- tetragonal Pd₂TiZrSi₂ (P4̄m2, no. 115): DFT-HSE06 calculated lowest direct bandgap 1.079 eV, Voigt–Reuss–Hill shear modulus 65.05 GPa, aggregate Young's modulus Y (VRH) 171.5 GPa, second-order elastic constant C11 260.7 GPa, second-order elastic constant C12 82.61 GPa, second-order elastic constant C13 128.6 GPa
- CuAg3Hg2Si2S8 (P1), at 0.5 GPa: GW (G0W0@r2SCAN) calculated lowest direct bandgap 1.328 eV